compound; space group; theory; result
TiAs2O7; C2/c; DFT (r2SCAN); "electrons per atom (filled shells, O 2p) 4.9; band centre from the valence band top (filled shells, O 2p) -2.35 eV"
RbV2(PO4)3; C2; r²SCAN+U; "electrons per atom (filled shells, Rb 4p) 6.0; band centre from the valence band top (filled shells, Rb 4p) -8.98 eV; electrons per atom (filled shells, V 3d) 2.9; band centre from the valence band top (filled shells, V 3d) -3.79 eV; electrons per atom (filled shells, P 3p) 1.0; band centre from the valence band top (filled shells, P 3p) -6.13 eV"
RuTa₁₄Ti; Cmmm; DFT (r2SCAN); "electrons per atom (filled shells, Ti 3d) 2.9; band centre from the Fermi level (filled shells, Ti 3d) -1.37 eV; electrons per atom (filled shells, Ta 5d) 4.0; band centre from the Fermi level (filled shells, Ta 5d) -1.83 eV; electrons per atom (filled shells, Ru 4d) 7.2; band centre from the Fermi level (filled shells, Ru 4d) -2.83 eV"
C₁₀H₁₂CdN₂O₈S₂; P2₁/c; r²SCAN+rVV10; "electrons per atom (filled shells, C 2p) 2.8; band centre from the valence band top (filled shells, C 2p) -4.39 eV; electrons per atom (filled shells, O 2p) 4.9; band centre from the valence band top (filled shells, O 2p) -2.85 eV; electrons per atom (filled shells, S 3p) 1.5; band centre from the valence band top (filled shells, S 3p) -6.37 eV"